gaseous Si(O)H2, name: dihydridooxosilicon
functional: ωB97X-D3(BJ)
harmonic vibrational frequency of mode 1 of 6 (ascending order): 700 cm⁻¹
harmonic vibrational frequency of mode 2 of 6 (ascending order): 723 cm⁻¹
harmonic vibrational frequency of mode 3 of 6 (ascending order): 1018 cm⁻¹
harmonic vibrational frequency of mode 4 of 6 (ascending order): 1261 cm⁻¹
harmonic vibrational frequency of mode 5 of 6 (ascending order): 2261 cm⁻¹
harmonic vibrational frequency of mode 6 of 6 (ascending order): 2267 cm⁻¹

sapphire (Al$_2$O$_3$), C-O pair (C$_{Al}$–O$_{i}$), charge -1, C1 symmetry, local vibrational mode: the 3rd highest of 3
functional: DFT-r2SCAN
remark: its lab check passed, but had no case like this
harmonic vibrational frequency: 947 cm⁻¹
ω$_{harm}$ (¹²C → ¹³C at the defect's C): 939 cm⁻¹
harmonic frequency ω with the defect oxygen atom labeled as ¹⁸O instead of ¹⁶O: 938 cm⁻¹

diamond cubic Si (space group Fd-3m), interstitial H next to interstitial O, charge +1, Cs symmetry, local vibrational mode: the 3rd highest of 4, shared by the defect's O and H
functional: DFT-r2SCAN
harmonic vibrational frequency: 1044 cm⁻¹
harmonic vibrational frequency (64-site supercell, single k-point): 1038 cm⁻¹
harmonic frequency ω with the defect oxygen atom labeled as ¹⁸O instead of ¹⁶O: 1005 cm⁻¹
ω$_{harm}$ (²⁸Si → ³⁰Si at one Si 1.58 Å from defect H): 1038 cm⁻¹

gaseous Sc(SH), name: (sulfanyl)scandium
functional: ωB97X-D3(BJ)
remark: a ground state's spin is unsure
harmonic vibrational frequency of mode 1 of 3 (ascending order): 372 cm⁻¹
harmonic vibrational frequency of mode 2 of 3 (ascending order): 475 cm⁻¹
harmonic vibrational frequency of mode 3 of 3 (ascending order): 2679 cm⁻¹

Q³ α-cristobalite SiO$_2$(101) surface (4.9 SiOH nm⁻²), loss peak (mostly the O-H stretch of weakly hydrogen-bonded OH bonded to Si) in the infrared difference spectrum (after less before, reacting groups only, field normal to the surface, 20 cm-1 line width) of the step O-H* + HfCp(NMe2)3 → O-Hf(C5H5)(NMe2)2* + HNMe2, lateral cell size 1.6 nm²
functional: r²SCAN+rVV10
remark: such values missed their lab check in r2SCAN+rVV10; the product may have lower forms
harmonic frequency: 3697 cm⁻¹

GaN(0001) with Ga on-top site coverages θ(NH$_2$) = 0.75 and θ(NH$_3$) = 0.25, band of the rock of NH2 bonded to Ga (mixed with the wag of NH2 bonded to Ga; the 3rd highest in wavenumber of 3 such; 2 modes per cell), lateral cell size 1.0 nm²
functional: rev-vdW-DF2
remark: the slab has an unscreened polarization field
intensity-weighted band centre (harmonic): 770 cm⁻¹

gaseous NiH2⁻, doublet, anion of: nickel dihydride
functional: ωB97X-D3(BJ)
harmonic vibrational frequency of mode 1 of 4 (ascending order): 654 cm⁻¹
harmonic vibrational frequency of mode 2 of 4 (ascending order): 655 cm⁻¹
harmonic vibrational frequency of mode 3 of 4 (ascending order): 1454 cm⁻¹
harmonic vibrational frequency of mode 4 of 4 (ascending order): 1626 cm⁻¹

gaseous NiFCl, name: chlorofluoronickel
functional: ωB97X-D3(BJ)
harmonic vibrational frequency of mode 1 of 4 (ascending order): 86 cm⁻¹
harmonic vibrational frequency of mode 2 of 4 (ascending order): 88 cm⁻¹
harmonic vibrational frequency of mode 3 of 4 (ascending order): 423 cm⁻¹
harmonic vibrational frequency of mode 4 of 4 (ascending order): 714 cm⁻¹

(0001) surface of β-Si$_3$N$_4$ bearing 6.0 NH$_2$ and 6.0 NH per square nanometer, band of the antisymmetric C-H stretch of CH3 bonded to N (the lower in wavenumber of 2 such; 2 modes per cell) at the reacting site after the step N-H* + Hf(NEtMe)4 → N-Hf(NEtMe)3* + HNEtMe, lateral cell size 1.5 nm²
functional: rev-vdW-DF2
remark: such values missed their lab check in r2SCAN+rVV10; the product may have lower forms
intensity-weighted band centre (harmonic): 2872 cm⁻¹

gaseous NHF2⁻, doublet, in loosely held pieces, anion of: difluoroamine
functional: ωB97X-D3(BJ)
harmonic vibrational frequency of mode 1 of 6 (ascending order): 173 cm⁻¹
harmonic vibrational frequency of mode 2 of 6 (ascending order): 400 cm⁻¹
harmonic vibrational frequency of mode 3 of 6 (ascending order): 869 cm⁻¹
harmonic vibrational frequency of mode 4 of 6 (ascending order): 969 cm⁻¹
harmonic vibrational frequency of mode 5 of 6 (ascending order): 1601 cm⁻¹
harmonic vibrational frequency of mode 6 of 6 (ascending order): 2116 cm⁻¹

monoclinic Ga$_2$O$_3$, C-C pair (C$_{O}$–C$_{O}$), charge -1, at a 3-fold site of O, Ci but nearly C2h symmetry, local vibrational mode: the only one, mainly a stretch of C-C
functional: PBEsol at r²SCAN's lattice
remark: its lab check passed, but had no case like this
harmonic vibrational frequency: 1123 cm⁻¹

AlN(10-10), with one NH2 on each top Al and one H on each top N, band of the symmetric N-H stretch of weakly hydrogen-bonded NH2 bonded to Al (one mode per cell) at the reacting site after the step N-H* + Hf(NMe2)4 → N-Hf(NMe2)3* + HNMe2, 0.9 nm² cell
functional: rev-vdW-DF2
remark: the product may have lower forms
harmonic frequency: 3379 cm⁻¹

amorphous HfO2 with 6.7 F per nm², band of the Hf-F stretch of F bonded to Hf (mixed with the antisymmetric Hf-O stretch of O bonded to three Hf; one mode per cell), 1.2 nm² cell
functional: DFT-PBEsol
remark: such values missed their lab check in r2SCAN+rVV10; one small patch, and a learned potential made the glass
harmonic frequency: 639 cm⁻¹

monoclinic ZrO$_2$ (space group P2$_1$/c), H-O pair (H$_{i}$–O$_{i}$), charge -1, C1 symmetry, local vibrational mode: the highest of 3, mainly a stretch of O-H
functional: PBEsol at r²SCAN's lattice
harmonic vibrational frequency: 3450 cm⁻¹

4H-SiC, F-O pair (F$_{i}$–O$_{i}$), 4H polytype, charge -1, Cs symmetry, local vibrational mode: the only one, an asymmetric C-O-Si stretch
functional: DFT-r2SCAN
harmonic vibrational frequency: 1172 cm⁻¹
harmonic frequency ω with the defect oxygen atom labeled as ¹⁸O instead of ¹⁶O: 1136 cm⁻¹
harmonic LVM frequency ω with ¹³C instead of ¹²C at one C neighbor 1.43 Å from the defect O atom: 1157 cm⁻¹

sinoite (Si$_2$N$_2$O), Al-H pair (Al$_{Si}$–H$_{i}$), charge 0, C1 symmetry, local vibrational mode: the 2nd highest of 2, mostly of atoms other than the defect's H, in a phonon gap
functional: RPBE at r²SCAN's lattice
remark: its lab check passed, but had no case like this; may lie within the host's longitudinal optical band
harmonic vibrational frequency: 791 cm⁻¹

gaseous NI3⁻, doublet, anion of: nitrogen triiodide
functional: ωB97X-D3(BJ)
harmonic vibrational frequency of mode 1 of 6 (ascending order): 20 cm⁻¹
harmonic vibrational frequency of mode 2 of 6 (ascending order): 49 cm⁻¹
harmonic vibrational frequency of mode 3 of 6 (ascending order): 120 cm⁻¹
harmonic vibrational frequency of mode 4 of 6 (ascending order): 290 cm⁻¹
harmonic vibrational frequency of mode 5 of 6 (ascending order): 328 cm⁻¹
harmonic vibrational frequency of mode 6 of 6 (ascending order): 364 cm⁻¹

otherwise H-covered Ge(110), band of the symmetric Si-H stretch of SiH3 bonded to Ge (one mode per cell) at the reacting site after the step SiH4(g) → SiH3* + H* (at two bonded surface atoms (bare Ge and bare Ge)), 1.4 nm² cell
functional: rev-vdW-DF2
remark: the product may have lower forms
harmonic frequency: 2124 cm⁻¹

zinc-blende InP (space group F-43m), C on P's site next to S on P's site, charge 0, Cs symmetry, local vibrational mode: the highest of 3, mainly a stretch of In-C
functional: DFT-r2SCAN
harmonic vibrational frequency: 546 cm⁻¹
harmonic vibrational frequency (64-site supercell, single k-point): 548 cm⁻¹
ω$_{harm}$ (¹²C → ¹³C at the defect's C): 525 cm⁻¹

gaseous ZnF2, name: zinc difluoride
functional: ωB97X-D3(BJ)
harmonic vibrational frequency of mode 1 of 4 (ascending order): 163 cm⁻¹
harmonic vibrational frequency of mode 2 of 4 (ascending order): 166 cm⁻¹
harmonic vibrational frequency of mode 3 of 4 (ascending order): 602 cm⁻¹
harmonic vibrational frequency of mode 4 of 4 (ascending order): 762 cm⁻¹

wurtzite ZnO (space group P63mc), Li on Zn's site next to interstitial H, charge 0, C3v symmetry, local vibrational mode: the highest of 5, mainly a stretch of O-H
functional: DFT-r2SCAN
harmonic vibrational frequency: 3738 cm⁻¹
harmonic LVM frequency ω after D-for-H substitution at the defect: 2717 cm⁻¹
harmonic wavenumber after ¹⁶O → ¹⁸O isotopic substitution of one oxygen atom 0.97 Å from the defect's hydrogen: 3726 cm⁻¹

bare Ru(0001), band of the skeletal bend at N bonded to two C and two Ru (mixed with the antisymmetric Ru-N stretch of N bonded to two C and two Ru; one mode per cell) at the reacting site after the step Hf(NMe2)4 → Hf(NMe2)3* + NMe2*, 1.0 nm² cell
functional: r²SCAN+rVV10
remark: such values missed their lab check in r2SCAN+rVV10; the product may have lower forms
harmonic frequency: 409 cm⁻¹
vibrational wavenumber in the harmonic approximation with hydrogen exchanged for deuterium: 361 cm⁻¹